Simulation summary

compound & symmetry & system & functional & remark & result \\
\hline
monoclinic TiBr4 (titanium tetrabromide) & P21/c & - & DD-RSH-CAM with spin-orbit coupling & - & calculated E_gap 5.43 eV \\
Hg2Ge2AsP3 & C2 & - & QSGW with the vertex & - & quasiparticle band gap from QSGW including vertex corrections 0.51 eV; minimum direct band gap from QSGW with vertex corrections 0.51 eV \\
Tb2C2Te & C2/c & - & r²SCAN & 4f levels left out & calculated E_gap 0.00 eV \\
orthorhombic Mg2CdSeS2 & Cmc21 & - & an optimally tuned hybrid with spin-orbit coupling & - & calculated E_gap 4.22 eV \\
orthorhombic KHo2CuSe4 & Cmcm & (131) slab & r²SCAN & - & γ_surf 0.55 J/m^2 \\
orthorhombic Sr3LaZnRuO8 & Amm2 & - & r²SCAN+rVV10 & - & ΔHf -2.64 eV atom⁻¹ \\
Mg2HgZn2Se5 & I-4m2 & - & r²SCAN+rVV10 & - & hydrogenic donor ionization energy ED 20.5 meV; orbit radius of a donor electron in the hydrogenic model 33.7 Å; ε_static (point-charge screening) 10.5 \\
orthorhombic BiCuTe2 & Pnma & - & the study of doping limits (r²SCAN+rVV10, against HSE06's band edges) & - & n-type doping limit below the conduction band minimum 0.25 eV; p-type pinning level E_pin − E_VBM -0.20 eV \\